Computed values

cubic Ba2RuNbO6 (space group Fm-3m)
functional: r²SCAN
plasma frequency: 2.17 eV
√⟨v_F²⟩: 2.61 ×10⁵ m/s
ρ·λ: 29.0 ×10⁻¹⁶ Ω m²
current spin polarization: -100 %

La3Rh2Sn7 (space group Cmmm)
functional: r²SCAN
plasma frequency: 3.50 eV
√⟨v_F²⟩: 4.71 ×10⁵ m/s
ρ·λ: 20.3 ×10⁻¹⁶ Ω m²
plasma frequency along the direction where it is lowest: 2.26 eV
max. plasma freq.: 4.08 eV
ρλ product along the best axis: 15.2 ×10⁻¹⁶ Ω m²

monoclinic BaMgIn (space group C2/m)
functional: r²SCAN
plasma frequency: 2.84 eV
√⟨v_F²⟩: 3.58 ×10⁵ m/s
ρ·λ: 23.4 ×10⁻¹⁶ Ω m²
plasma frequency along the direction where it is lowest: 2.24 eV
max. plasma freq.: 3.13 eV
ρλ product along the best axis: 19.4 ×10⁻¹⁶ Ω m²

orthorhombic La2YZnTe5 (space group Cmc21)
functional: r2SCAN+rVV10
plasma frequency: 2.03 eV
√⟨v_F²⟩: 4.50 ×10⁵ m/s
ρ·λ: 56.5 ×10⁻¹⁶ Ω m²
plasma frequency along the direction where it is lowest: 0.90 eV
max. plasma freq.: 2.77 eV
ρλ product along the best axis: 31.8 ×10⁻¹⁶ Ω m²

TiTa4B6 (space group Cmmm)
functional: r²SCAN
plasma frequency: 4.27 eV
√⟨v_F²⟩: 6.28 ×10⁵ m/s
ρ·λ: 18.0 ×10⁻¹⁶ Ω m²
plasma frequency along the direction where it is lowest: 4.07 eV
max. plasma freq.: 4.58 eV
ρλ product along the best axis: 15.6 ×10⁻¹⁶ Ω m²

monoclinic Ag4Ga3Al (space group C2/m)
functional: r²SCAN
plasma frequency: 7.73 eV
√⟨v_F²⟩: 11.2 ×10⁵ m/s
ρ·λ: 9.56 ×10⁻¹⁶ Ω m²
plasma frequency along the direction where it is lowest: 6.79 eV
max. plasma freq.: 8.17 eV
ρλ product along the best axis: 8.45 ×10⁻¹⁶ Ω m²

tetragonal BiMnSbO6 (space group P42nm)
functional: r2SCAN+U
plasma frequency: 2.21 eV
√⟨v_F²⟩: 3.91 ×10⁵ m/s
ρ·λ: 40.1 ×10⁻¹⁶ Ω m²
plasma frequency along the direction where it is lowest: 1.11 eV
max. plasma freq.: 2.59 eV
ρλ product along the best axis: 29.1 ×10⁻¹⁶ Ω m²

monoclinic Ta3Nb4Au2 (space group C2/m)
functional: r²SCAN
plasma frequency: 3.64 eV
√⟨v_F²⟩: 3.29 ×10⁵ m/s
ρ·λ: 13.3 ×10⁻¹⁶ Ω m²
plasma frequency along the direction where it is lowest: 3.19 eV
max. plasma freq.: 4.30 eV
ρλ product along the best axis: 9.84 ×10⁻¹⁶ Ω m²

monoclinic Fe3CoAs4 (space group Pm)
functional: r²SCAN
plasma frequency: 1.79 eV
√⟨v_F²⟩: 2.29 ×10⁵ m/s
ρ·λ: 39.3 ×10⁻¹⁶ Ω m²
plasma frequency along the direction where it is lowest: 0.99 eV
max. plasma freq.: 2.08 eV
ρλ product along the best axis: 30.1 ×10⁻¹⁶ Ω m²

tetragonal Ti2Ru (space group I4/mmm)
functional: r²SCAN
plasma frequency: 4.49 eV
√⟨v_F²⟩: 3.54 ×10⁵ m/s
ρ·λ: 9.31 ×10⁻¹⁶ Ω m²
plasma frequency along the direction where it is lowest: 2.95 eV
max. plasma freq.: 5.09 eV
ρλ product along the best axis: 7.31 ×10⁻¹⁶ Ω m²

hexagonal Sc3Mg3PdAu2 (space group P-62m)
functional: r²SCAN
plasma frequency: 3.86 eV
√⟨v_F²⟩: 3.59 ×10⁵ m/s
ρ·λ: 13.0 ×10⁻¹⁶ Ω m²
plasma frequency along the direction where it is lowest: 3.28 eV
max. plasma freq.: 4.82 eV
ρλ product along the best axis: 7.91 ×10⁻¹⁶ Ω m²

monoclinic Ca8Ni2Zn (space group Cm)
functional: r²SCAN
plasma frequency: 2.18 eV
√⟨v_F²⟩: 2.77 ×10⁵ m/s
ρ·λ: 31.3 ×10⁻¹⁶ Ω m²
plasma frequency along the direction where it is lowest: 2.05 eV
max. plasma freq.: 2.33 eV
ρλ product along the best axis: 27.7 ×10⁻¹⁶ Ω m²

TiMo3Ga2C2 (space group P3m1)
functional: r²SCAN
plasma frequency: 4.11 eV
√⟨v_F²⟩: 4.47 ×10⁵ m/s
ρ·λ: 13.8 ×10⁻¹⁶ Ω m²
plasma frequency along the direction where it is lowest: 1.44 eV
max. plasma freq.: 4.93 eV
ρλ product along the best axis: 9.73 ×10⁻¹⁶ Ω m²

La3Mg2Ag (space group P4/mmm)
functional: r²SCAN
plasma frequency: 3.25 eV
√⟨v_F²⟩: 3.98 ×10⁵ m/s
ρ·λ: 21.9 ×10⁻¹⁶ Ω m²
plasma frequency along the direction where it is lowest: 2.99 eV
max. plasma freq.: 3.37 eV
ρλ product along the best axis: 19.7 ×10⁻¹⁶ Ω m²

rhombohedral Ta2CrCo3 (space group R-3m)
functional: r²SCAN
plasma frequency: 2.70 eV
√⟨v_F²⟩: 2.14 ×10⁵ m/s
ρ·λ: 16.6 ×10⁻¹⁶ Ω m²
plasma frequency along the direction where it is lowest: 2.60 eV
max. plasma freq.: 2.87 eV
ρλ product along the best axis: 15.0 ×10⁻¹⁶ Ω m²

triclinic Mg4Pd7Pt (space group P-1)
functional: r²SCAN
plasma frequency: 4.98 eV
√⟨v_F²⟩: 6.03 ×10⁵ m/s
ρ·λ: 12.6 ×10⁻¹⁶ Ω m²
plasma frequency along the direction where it is lowest: 4.37 eV
max. plasma freq.: 5.46 eV
ρλ product along the best axis: 10.8 ×10⁻¹⁶ Ω m²